Computed values

According to PET-OMAD-S (machine-learned potential), In4GaAs5 [Imm2] (-3% uniaxial strain along [100]) has a mean atomic volume of 26.7 Å^3/atom.
At the r²SCAN level, cubic LaSrMgIn [F-43m] shows a mean atomic volume of 32.6 Å^3/atom.